With HSEsol, we obtain for Pb2Lu17Ta5O42 (C2) a calculated E_gap of 2.98 eV.
Calculations on CaY3ZnInSe8 (R3m) with HSE yield a calculated E_gap of 0.83 eV.
With r2SCAN+rVV10, we obtain for Li2AgAs (Cmcm) a calculated E_gap of 0.29 eV.
With G0W0 with spin-orbit coupling, we obtain for AlGeSbO6 (P4_2nm) a calculated E_gap of 4.79 eV.